{"formula": "Ca4BiTe2Br", "sg": "I4/mmm, no. 139", "case": "Se_{Te} center, site fraction 1/10", "xc": "HSE06", "remark": "doubtful: it includes the strain energy of another functional's geometry", "energy of substitution [eV]": -0.6}
{"formula": "Re3SnS4Te4", "sg": "R3m, no. 160", "case": "Bi_{Te} center (next to 2 Re and 1 Sn), site fraction 1/16", "xc": "rev-vdW-DF2", "density of states N(E) averaged over approximately EF ± 0.4 eV [states/eV per atom]": 0.428}
{"formula": "SnPt3S8", "case": "neutral Sn_{Pt} center (site 1 of 2) in a sheet, 36-atom simulation cell", "xc": "HSE03+SOC", "ionization potential [eV]": 6.7}
{"formula": "ordered RuGe0.25Si0.75", "sg": "P4/mmm, no. 123", "xc": "PBEsol", "elastic stiffness constant C33 [GPa]": 481.1, "elastic stiffness constant C44 [GPa]": 79.33, "Hill-averaged Poisson ratio": 0.318, "vL (polycrystal) [km/s]": 6.662, "transverse wave speed cT in a polycrystalline solid [km/s]": 3.444, "Debye temperature derived from elastic moduli [K]": 493.0}
{"formula": "CoCrAs2", "sg": "Pmn2_1, no. 31", "case": "(0 1 0) facet, slab thickness = 10.7 Å", "xc": "HISS", "remark": "doubtful", "WF [eV]": 4.7}
{"formula": "MgZn2O3", "sg": "P-3m1, no. 164", "case": "(11-20) facet, slab thickness = 6.0 Å", "xc": "rigid-ion Morse (force field)", "surface energy γ [J/m²]": 1.9}
{"formula": "AlAsSiS", "sg": "P3m1", "case": "sheet, 3 layers", "xc": "r2SCAN+D4+SOC", "electron effective mass m* [mₑ]": 0.69}
{"formula": "Ba2SnTe3", "sg": "P-3m1, no. 164", "case": "(11-20) facet, slab thickness = 7.1 Å", "xc": "HISS+SOC", "conduction band minimum below the vacuum level [eV]": 2.9}
{"formula": "KTlO2", "sg": "R-3m, no. 166", "case": "(11-20) facet, slab thickness = 3.4 Å", "xc": "PBEsol", "ionization potential [eV]": 4.6}
{"formula": "CaSO4", "sg": "P6422", "case": "Y substituting for Ca, 1 in 6", "xc": "r2SCAN", "a-axis length [Å]": 7.005, "c-axis lattice parameter [Å]": 6.274, "mean distance between the dopant and its 8 nearest neighbours [Å]": 2.466, "relative change in mean atomic volume [%]": 0.950}
{"formula": "TiAgIn", "sg": "P6_3/mmc, no. 194", "xc": "PBEsol", "remark": "without LO-TO splitting", "maximum zone-center phonon frequency (no LO-TO splitting) [cm-1]": 197}
{"formula": "LaFe2Si", "case": "thin (11-20)-oriented layer, film thickness ~8 Å, plane indexed on the ordered lattice, Os replacing the outermost Fe atoms", "xc": "r2SCAN", "calculated electronic band gap [eV]": 0.0}
{"formula": "La2Cu3Si", "sg": "P6_3/mmc, no. 194", "case": "(10-10) facet, slab thickness = 4.8 Å", "xc": "HSE06", "density of states N(E) averaged over approximately EF ± 0.2 eV [states/eV per atom]": 0.719}
{"formula": "GaAlP2", "sg": "C2", "case": "In substituting for Ga (site 3 of 3), 1 in 9", "xc": "PET-OMat-S (machine-learned potential)", "energy of substitution [eV]": 0.5}
{"formula": "rhombohedral neodymium oxyfluoride", "case": "(0001) facet, slab thickness = 6.5 Å", "xc": "LDA (VWN)", "total magnetic moment per atom [Bohr magnetons per atom]": 1.0}
{"formula": "ScHf3Pt2", "case": "(110) film, about 8 Å thick (on the ordered crystal's own axes), with Ti for the outermost Sc", "xc": "PBEsol", "WF [eV]": 3.7}